Q: What does CCSD(T)//ωB97X-D3(BJ) give for gas-phase dissociative attachment (e + Mo(CO)2(N2) → CO + Mo(CO)(N2)⁻) (remark: not checked against measurements; some of this molecule's thresholds have a large triples correction; a ground state's spin is unsure)?
A: The thermochemical threshold energy at 0 K is 1.21 eV.

Q: What does CCSD(T)//ωB97X-D3(BJ) give for the gas-phase dissociative electron attachment e⁻ + ReO3(OH) → ReO3 + OH⁻ (remark: not checked against measurements; some of this molecule's thresholds have a large triples correction)?
A: The thermochemical threshold energy at 0 K is 2.77 eV.

Q: What does PBE0-D3(BJ)//ωB97X-D3(BJ) give for the gas-phase ion-pair formation e⁻ + WOCl4(NHMe2) → WOCl3(NHMe2)⁺ + Cl⁻ + e⁻ (remark: not checked against measurements)?
A: The thermochemical threshold energy at 0 K is 6.37 eV.

Task: estimate the CCSD(T)//ωB97X-D3(BJ) result for the gas-phase dissociative electron attachment e⁻ + SiH3(iPr) → SiH2(iPr)⁻ + H (remark: not checked against measurements).
Answer: thermochemical threshold energy at 0 K 2.65 eV